Simulation summary

Y2RhSi (space group Amm2) by DFT (r2SCAN) → relative spread of the superconducting gap over the Fermi surface (r2SCAN, with any SOC correction) 51 %, intrinsic London penetration depth from r²SCAN, with any correction for spin-orbit coupling 84 nm, intrinsic coherence length ξ_0 (r²SCAN, SOC-corrected where applicable) 249 nm, λ × mean-squared phonon energy from r2SCAN (SOC correction included, if any) 131 meV², logarithmic moment ω_log of the Eliashberg spectral function at the r2SCAN level, after any spin-orbit correction 11.4 meV
Ag3SiS4 (space group I-42m) by DFT (r2SCAN) → relative spread of the superconducting gap over the Fermi surface (r2SCAN, with any SOC correction) 25 %, intrinsic London penetration depth from r²SCAN, with any correction for spin-orbit coupling 127 nm, intrinsic coherence length ξ_0 (r²SCAN, SOC-corrected where applicable) 44 nm, λ × mean-squared phonon energy from r2SCAN (SOC correction included, if any) 334 meV², logarithmic moment ω_log of the Eliashberg spectral function at the r2SCAN level, after any spin-orbit correction 8.9 meV
Li₃YIn₄ (space group R3̄m) by DFT (r2SCAN) → relative spread of the superconducting gap over the Fermi surface (r2SCAN, with any SOC correction) 28 %, intrinsic London penetration depth from r²SCAN, with any correction for spin-orbit coupling 60 nm, intrinsic coherence length ξ_0 (r²SCAN, SOC-corrected where applicable) 105 nm, λ × mean-squared phonon energy from r2SCAN (SOC correction included, if any) 129 meV², logarithmic moment ω_log of the Eliashberg spectral function at the r2SCAN level, after any spin-orbit correction 4.1 meV
TiNb₅C₅ (space group C2/m) by DFT (r2SCAN) → relative spread of the superconducting gap over the Fermi surface (r2SCAN, with any SOC correction) 80 %, intrinsic London penetration depth from r²SCAN, with any correction for spin-orbit coupling 67 nm, intrinsic coherence length ξ_0 (r²SCAN, SOC-corrected where applicable) 229 nm, λ × mean-squared phonon energy from r2SCAN (SOC correction included, if any) 885 meV², logarithmic moment ω_log of the Eliashberg spectral function at the r2SCAN level, after any spin-orbit correction 30.8 meV, depairing critical current density in the clean limit 9.9 MA/cm²
Li₃Sc₅O₈ (space group R3̄m) by DFT (r2SCAN) → relative spread of the superconducting gap over the Fermi surface (r2SCAN, with any SOC correction) 61 %, intrinsic London penetration depth from r²SCAN, with any correction for spin-orbit coupling 66 nm, intrinsic coherence length ξ_0 (r²SCAN, SOC-corrected where applicable) 119 nm, λ × mean-squared phonon energy from r2SCAN (SOC correction included, if any) 786 meV², logarithmic moment ω_log of the Eliashberg spectral function at the r2SCAN level, after any spin-orbit correction 33.4 meV, thermodynamic critical field H_c at 0 K 33 mT
YZr₂N₃ (space group I4/mmm) by DFT (r2SCAN) → relative spread of the superconducting gap over the Fermi surface (r2SCAN, with any SOC correction) 38 %, intrinsic London penetration depth from r²SCAN, with any correction for spin-orbit coupling 41 nm, intrinsic coherence length ξ_0 (r²SCAN, SOC-corrected where applicable) 85 nm, λ × mean-squared phonon energy from r2SCAN (SOC correction included, if any) 961 meV², logarithmic moment ω_log of the Eliashberg spectral function at the r2SCAN level, after any spin-orbit correction 29.0 meV, thermodynamic critical field H_c at 0 K 73 mT
GaGeO2 (space group R3m) by DFT (r2SCAN) → relative spread of the superconducting gap over the Fermi surface (r2SCAN, with any SOC correction) 74 %, intrinsic London penetration depth from r²SCAN, with any correction for spin-orbit coupling 44 nm, intrinsic coherence length ξ_0 (r²SCAN, SOC-corrected where applicable) 189 nm, λ × mean-squared phonon energy from r2SCAN (SOC correction included, if any) 259 meV², logarithmic moment ω_log of the Eliashberg spectral function at the r2SCAN level, after any spin-orbit correction 12.2 meV
ZrMoN (space group P6̄2m) by DFT (r2SCAN) → relative spread of the superconducting gap over the Fermi surface (r2SCAN, with any SOC correction) 27 %, intrinsic London penetration depth from r²SCAN, with any correction for spin-orbit coupling 115 nm, intrinsic coherence length ξ_0 (r²SCAN, SOC-corrected where applicable) 29 nm, λ × mean-squared phonon energy from r2SCAN (SOC correction included, if any) 364 meV², logarithmic moment ω_log of the Eliashberg spectral function at the r2SCAN level, after any spin-orbit correction 15.6 meV
ordered Ga₀.₂₅Al₀.₇₅ (space group Pm3̄m) by DFT (r2SCAN) → relative spread of the superconducting gap over the Fermi surface (r2SCAN, with any SOC correction) 35 %, intrinsic London penetration depth from r²SCAN, with any correction for spin-orbit coupling 20 nm, intrinsic coherence length ξ_0 (r²SCAN, SOC-corrected where applicable) 747 nm, λ × mean-squared phonon energy from r2SCAN (SOC correction included, if any) 314 meV², ω_log 19.1 meV
Mo₄N₃ (space group Imm2) by DFT (r2SCAN) → relative spread of the superconducting gap over the Fermi surface (r2SCAN, with any SOC correction) 46 %, intrinsic London penetration depth from r²SCAN, with any correction for spin-orbit coupling 63 nm, intrinsic coherence length ξ_0 (r²SCAN, SOC-corrected where applicable) 29 nm, λ × mean-squared phonon energy from r2SCAN (SOC correction included, if any) 1008 meV², logarithmic moment ω_log of the Eliashberg spectral function at the r2SCAN level, after any spin-orbit correction 26.4 meV
Ti₃NbC (space group C2/m) by DFT (r2SCAN) → relative spread of the superconducting gap over the Fermi surface (r2SCAN, with any SOC correction) 48 %, intrinsic London penetration depth from r²SCAN, with any correction for spin-orbit coupling 97 nm, intrinsic coherence length ξ_0 (r²SCAN, SOC-corrected where applicable) 39 nm, λ × mean-squared phonon energy from r2SCAN (SOC correction included, if any) 427 meV², logarithmic moment ω_log of the Eliashberg spectral function at the r2SCAN level, after any spin-orbit correction 17.5 meV
Y2AlGe3 (space group Pnma) by DFT (r2SCAN) → relative spread of the superconducting gap over the Fermi surface (r2SCAN, with any SOC correction) 92 %, intrinsic London penetration depth from r²SCAN, with any correction for spin-orbit coupling 90 nm, intrinsic coherence length ξ_0 (r²SCAN, SOC-corrected where applicable) 98 nm, λ × mean-squared phonon energy from r2SCAN (SOC correction included, if any) 158 meV², ω_log 10.7 meV
CuNb2CS2 (space group P3m1) by DFT (r2SCAN) → relative spread of the superconducting gap over the Fermi surface (r2SCAN, with any SOC correction) 21 %, intrinsic London penetration depth from r²SCAN, with any correction for spin-orbit coupling 66 nm, intrinsic coherence length ξ_0 (r²SCAN, SOC-corrected where applicable) 131 nm, product λ⟨ω²⟩ of EPC constant and mean square phonon frequency 420 meV², logarithmic moment ω_log of the Eliashberg spectral function at the r2SCAN level, after any spin-orbit correction 18.4 meV
Al₁₂Si (space group Im3̄) by DFT (r2SCAN) → relative spread of the superconducting gap over the Fermi surface (r2SCAN, with any SOC correction) 19 %, intrinsic London penetration depth from r²SCAN, with any correction for spin-orbit coupling 31 nm, intrinsic coherence length ξ_0 (r²SCAN, SOC-corrected where applicable) 485 nm, λ × mean-squared phonon energy from r2SCAN (SOC correction included, if any) 367 meV², ω_log 21.5 meV
Sc₂RhAl (space group P4/mmm) by DFT (r2SCAN) → relative spread of the superconducting gap over the Fermi surface (r2SCAN, with any SOC correction) 199 %, intrinsic London penetration depth from r²SCAN, with any correction for spin-orbit coupling 55 nm, intrinsic coherence length ξ_0 (r²SCAN, SOC-corrected where applicable) 263 nm, λ × mean-squared phonon energy from r2SCAN (SOC correction included, if any) 164 meV², logarithmic moment ω_log of the Eliashberg spectral function at the r2SCAN level, after any spin-orbit correction 10.6 meV
Ti₄GeN₃ (space group P6₃/mmc) by DFT (r2SCAN) → relative spread of the superconducting gap over the Fermi surface (r2SCAN, with any SOC correction) 49 %, intrinsic London penetration depth from r²SCAN, with any correction for spin-orbit coupling 57 nm, intrinsic coherence length ξ_0 (r²SCAN, SOC-corrected where applicable) 105 nm, λ × mean-squared phonon energy from r2SCAN (SOC correction included, if any) 917 meV², logarithmic moment ω_log of the Eliashberg spectral function at the r2SCAN level, after any spin-orbit correction 31.9 meV
V₂BC (space group Cmcm) by DFT (r2SCAN) → relative spread of the superconducting gap over the Fermi surface (r2SCAN, with any SOC correction) 144 %, λ_L (clean limit) 59 nm, intrinsic coherence length ξ_0 (r²SCAN, SOC-corrected where applicable) 57 nm, λ × mean-squared phonon energy from r2SCAN (SOC correction included, if any) 1128 meV², logarithmic moment ω_log of the Eliashberg spectral function at the r2SCAN level, after any spin-orbit correction 32.3 meV
SrZnGe₂ (space group Cmcm) by DFT (r2SCAN) → relative spread of the superconducting gap over the Fermi surface (r2SCAN, with any SOC correction) 55 %, intrinsic London penetration depth from r²SCAN, with any correction for spin-orbit coupling 55 nm, intrinsic coherence length ξ_0 (r²SCAN, SOC-corrected where applicable) 362 nm, λ × mean-squared phonon energy from r2SCAN (SOC correction included, if any) 105 meV², logarithmic moment ω_log of the Eliashberg spectral function at the r2SCAN level, after any spin-orbit correction 8.7 meV, thermodynamic critical field H_c at 0 K 13 mT
MoRu₃ (space group P6₃/mmc) by DFT (r2SCAN) → relative spread of the superconducting gap over the Fermi surface (r2SCAN, with any SOC correction) 44 %, intrinsic London penetration depth from r²SCAN, with any correction for spin-orbit coupling 43 nm, intrinsic coherence length ξ_0 (r²SCAN, SOC-corrected where applicable) 42 nm, product λ⟨ω²⟩ of EPC constant and mean square phonon frequency 349 meV², logarithmic moment ω_log of the Eliashberg spectral function at the r2SCAN level, after any spin-orbit correction 20.3 meV
NbSi (space group Cmcm) by DFT (r2SCAN) → relative spread of the superconducting gap over the Fermi surface (r2SCAN, with any SOC correction) 99 %, intrinsic London penetration depth from r²SCAN, with any correction for spin-orbit coupling 49 nm, intrinsic coherence length ξ_0 (r²SCAN, SOC-corrected where applicable) 73 nm, λ × mean-squared phonon energy from r2SCAN (SOC correction included, if any) 366 meV², logarithmic moment ω_log of the Eliashberg spectral function at the r2SCAN level, after any spin-orbit correction 12.9 meV
Zr6CO2 (space group P-31m) by DFT (r2SCAN) → relative spread of the superconducting gap over the Fermi surface (r2SCAN, with any SOC correction) 21 %, intrinsic London penetration depth from r²SCAN, with any correction for spin-orbit coupling 98 nm, intrinsic coherence length ξ_0 (r²SCAN, SOC-corrected where applicable) 12 nm, λ × mean-squared phonon energy from r2SCAN (SOC correction included, if any) 675 meV², ω_log 19.8 meV
Sc5SeS4 (space group R-3m) by DFT (r2SCAN) → relative spread of the superconducting gap over the Fermi surface (r2SCAN, with any SOC correction) 46 %, intrinsic London penetration depth from r²SCAN, with any correction for spin-orbit coupling 54 nm, intrinsic coherence length ξ_0 (r²SCAN, SOC-corrected where applicable) 49 nm, λ × mean-squared phonon energy from r2SCAN (SOC correction included, if any) 317 meV², logarithmic moment ω_log of the Eliashberg spectral function at the r2SCAN level, after any spin-orbit correction 16.5 meV
LaMgCu (space group P-62m) by DFT (r2SCAN) → relative spread of the superconducting gap over the Fermi surface (r2SCAN, with any SOC correction) 23 %, intrinsic London penetration depth from r²SCAN, with any correction for spin-orbit coupling 81 nm, intrinsic coherence length ξ_0 (r²SCAN, SOC-corrected where applicable) 72 nm, λ × mean-squared phonon energy from r2SCAN (SOC correction included, if any) 103 meV², ω_log 8.6 meV
Sc₃Mg₂Zr (space group P4/mmm) by DFT (r2SCAN) → relative spread of the superconducting gap over the Fermi surface (r2SCAN, with any SOC correction) 191 %, intrinsic London penetration depth from r²SCAN, with any correction for spin-orbit coupling 73 nm, intrinsic coherence length ξ_0 (r²SCAN, SOC-corrected where applicable) 780 nm, λ × mean-squared phonon energy from r2SCAN (SOC correction included, if any) 133 meV², ω_log 15.5 meV